First-principles data

Cs2K2H3Br [Pmmm]
functional: PBEsol
average volume per atom: 32.2 Å³/atom